First-principles data

Crystal, Symmetry, System, Functional, Remark, Result
ordered TiS0.5SeTe0.5, P3m1, -, LDA, -, density of electronic states g(E) within roughly 0.2 eV on either side of the Fermi level 0.400 states/eV per atom
PtAu3, C2/m, -, SG4, -, density of electronic states g(E) within roughly 0.2 eV on either side of the Fermi level 0.404 states/eV per atom; average Fermi velocity 7.598 10⁵ m/s
HfMoP, P-62m, keeping the HfTiP lattice, PBEsol, -, density of electronic states g(E) within roughly 0.2 eV on either side of the Fermi level 0.436 states/eV per atom
molybdenum mononitride, P6_3/mmc, "[0001] axis strained by +1%, remaining dimensions unchanged", LDA (VWN), -, density of electronic states g(E) within roughly 0.2 eV on either side of the Fermi level 0.394 states/eV per atom
ScPt2Sn, I4/mmm, -, TM, -, density of electronic states g(E) within roughly 0.2 eV on either side of the Fermi level 0.500 states/eV per atom; average Fermi velocity 6.123 10⁵ m/s
Sc2NiAs, Amm2, -2% biaxial strain parallel to (001), r2SCAN, -, density of electronic states g(E) within roughly 0.2 eV on either side of the Fermi level 0.522 states/eV per atom; average Fermi velocity 3.116 10⁵ m/s; energy difference ΔE with respect to the unstrained lattice 9.775 meV/atom; mean in-plane stress σ_∥ (positive = tensile) -4.580 GPa
W4Rh, I4/m, -, r2SCAN, -, "density of electronic states g(E) within roughly 0.2 eV on either side of the Fermi level 0.989 states/eV per atom; direction-averaged Drude plasma frequency 5.127 eV; basal-plane Drude plasma energy ħω_p 4.964 eV; Drude plasma frequency for light polarized along c 5.440 eV; ⟨ρλ⟩ (orientational average) 8.281 10⁻¹⁶ Ω m²; bulk resistivity × MFP, basal plane 8.884 10⁻¹⁶ Ω m²"
TiPtS2Se2, P3m1, under uniaxial strain of -3% in the [1-100] direction, r2SCAN+D3(BJ), -, "density of electronic states g(E) within roughly 0.2 eV on either side of the Fermi level 0.105 states/eV per atom; energy difference ΔE with respect to the unstrained lattice 7.530 meV/atom; uniaxial stress (+ tensile, − compressive) -3.784 GPa"
TaNi2Ga, P4/mmm, on the lattice of VNi2Ga, MS0, -, density of electronic states g(E) within roughly 0.2 eV on either side of the Fermi level 0.645 states/eV per atom; average Fermi velocity 4.527 10⁵ m/s
Ag2GeSTe2, P3m1, -, PBEsol, -, density of electronic states g(E) within roughly 0.2 eV on either side of the Fermi level 0.591 states/eV per atom
BaAuZn2Si, I4mm, -, r2SCAN, -, density of electronic states g(E) within roughly 0.2 eV on either side of the Fermi level 0.346 states/eV per atom
YCu5Te, P4/mmm, keeping the YPd5Te lattice, vdW-DF3-opt2, -, density of electronic states g(E) within roughly 0.2 eV on either side of the Fermi level 0.434 states/eV per atom
Ga2AlNAs2, Cm, -, r2SCAN, -, density of electronic states g(E) within roughly 0.2 eV on either side of the Fermi level 0.017 states/eV per atom; G_VRH 57.82 GPa; VRH Young's modulus 144.2 GPa; ν (Hill average) 0.247; longitudinal wave velocity of the polycrystalline aggregate 5.860 km/s; isotropic aggregate V_S 3.397 km/s
D019 WCo3, -, +3% biaxial strain parallel to (10-10), optB88-vdW, -, density of electronic states g(E) within roughly 0.2 eV on either side of the Fermi level 0.837 states/eV per atom; DOS spin polarization near E_F -6.18 %; largest local magnetic moment (spin contribution) 0.415 μB
HfPtAgCu, I-4m2, -, PBEsol, -, density of electronic states g(E) within roughly 0.2 eV on either side of the Fermi level 0.476 states/eV per atom; average Fermi velocity 3.074 10⁵ m/s; G_VRH 49.71 GPa; VRH Young's modulus 136.4 GPa; second-order elastic constant C11 207.1 GPa; second-order elastic constant C12 156.6 GPa
Hf4CN2, I4/mmm, -, SG4, -, density of electronic states g(E) within roughly 0.2 eV on either side of the Fermi level 0.456 states/eV per atom
YZrAs, P4/nmm, -, optB86b-vdW, -, density of electronic states g(E) within roughly 0.2 eV on either side of the Fermi level 0.892 states/eV per atom
MnRh2Al3, P4/mmm, on the lattice of MnCo2Al3, SOGGA, -, density of electronic states g(E) within roughly 0.2 eV on either side of the Fermi level 0.458 states/eV per atom; DOS spin polarization near E_F -65.96 %; largest local magnetic moment (spin contribution) 1.505 μB
Cu3Au-type AuAg3, -, -, r2SCAN, doubtful, density of electronic states g(E) within roughly 0.2 eV on either side of the Fermi level 0.288 states/eV per atom; average Fermi velocity 11.31 10⁵ m/s
PtAg3, Pm-3m, -, PBEsol, -, density of electronic states g(E) within roughly 0.2 eV on either side of the Fermi level 0.343 states/eV per atom; average Fermi velocity 8.386 10⁵ m/s
ε-titanium(II) oxide, -, -1.6% biaxial strain parallel to (10-10), LDA, -, density of electronic states g(E) within roughly 0.2 eV on either side of the Fermi level 0.139 states/eV per atom; energy difference ΔE with respect to the unstrained lattice 8.210 meV/atom; mean in-plane stress σ_∥ (positive = tensile) -8.529 GPa
LaNiIn2Si, Imm2, keeping the LaPdIn2Si lattice, LDA, -, density of electronic states g(E) within roughly 0.2 eV on either side of the Fermi level 0.308 states/eV per atom
NbWRuCu, Pmm2, -, HSE06, -, density of electronic states g(E) within roughly 0.2 eV on either side of the Fermi level 0.593 states/eV per atom; average Fermi velocity 4.184 10⁵ m/s
MoSi2-type Au2Al, I4/mmm, -, HSE06, -, density of electronic states g(E) within roughly 0.2 eV on either side of the Fermi level 0.209 states/eV per atom; average Fermi velocity 13.04 10⁵ m/s